First-principles data

| Compound | Case | Theory | Heat of solution of Zn on Nb's site [eV] | Heat of solution of Zn on Nb's site at saturation [eV] | Change of volume by one atom of Zn on Nb's site [Å³] | Binding energy of Zn on Nb's site with a vacancy [eV] |
|---|---|---|---|---|---|---|
| β-Nb2N | isolated Zn solute atom | r2SCAN | 1.79 | 2.00 | -0.9 | 0.87 |